[r2SCAN+rVV10] ZnTa₂S₄ [P3̄m1, #164], 2D slab, 1 layer thick: formation energy from the elements = -1.02 eV/atom
[PBE] Rh2GeSi [Pmn21]: formation energy from the elements = -0.65 eV/atom
[PBEsol] ZrHfSc₄Ba₂O₁₂ [Pm, #6]: formation energy from the elements = -3.40 eV/atom
[PET-OMat-S (machine-learned potential)] GeSSe [Cc, #9]: formation energy from the elements = -0.29 eV/atom